Calculated properties

crystal; case; functional; remark; result
polar o-phase (Pca21) HfO₂ (011) film with 8 layers of metal ions and vacuum on both sides; without surface passivation, polar axis along [001]; HSE06 on r2SCAN+rVV10 geometries; "this method missed its lab check; it may have no barrier to the lower form; only metastable; the k-mesh can miss a band edge"; "bulk-referenced ionization potential of the positively polarized surface 5.96 eV; IE from the bulk valence band edge (P⁻ face) 8.14 eV"
polar o-phase (Pca21) Hf₀.₅Zr₀.₅O₂ (001) film with 6 layers of metal ions and vacuum on both sides; polar along c, alternating Hf/Zr cation planes, 26 Å² surface cell with 1 HCl added per face, faces named after the polarization direction as cut; HSE06 on r2SCAN+rVV10 geometries; "not checked against measurements; the film left that phase as it relaxed, and what it became depends on the search; sensitive to the arrangement of H; the k-mesh can miss a band edge"; "IE of the P⁻ face 8.19 eV; electron affinity E_vac − EC on the side with negative bound polarization charge 3.22 eV"